Simulation summary

## amorphous InGaZnO<sub>4</sub>, O atom (bonded to 3 In and 1 Ga; 3.34 Å from the defect) at interstitial H (charge +1; as a hydroxyl; nearest metals Ga at 2.3 Å, In at 2.7 Å, In at 2.8 Å, Ga at 2.8 Å and In at 3.0 Å)
DFT (r2SCAN) results
remark: such values missed their lab check; a learned potential made the glass
quadrupole coupling C_Q of ¹⁷O: 2.40 MHz
field-gradient asymmetry η: 0.14